Au1 Cu1 Ir4 Zn6 (space group C2/m) / LDA (remark: doubtful: it includes the strain energy of another functional's geometry) / ΔE$_{mix}$ vs. Cmmm Ir$_2$AuZn$_3$ and Cmmm Ir$_2$CuZn$_3$: 4.391 meV/atom